Calculated properties

Within r2SCAN+rVV10, AcMgAgBiAs (space group P3m1) is found to have a bulk modulus of 57 GPa.

Within r2SCAN, inverse Heusler Ti$_2$MnGa is found to have a bulk modulus of 106 GPa.

Within r2SCAN, FeCo$_4$Pt (space group No. 174) is found to have a bulk modulus of 204 GPa.

Zr$_2$Re$_2$OsZn (space group No. 63) was studied in r2SCAN, where its bulk modulus equals 228 GPa.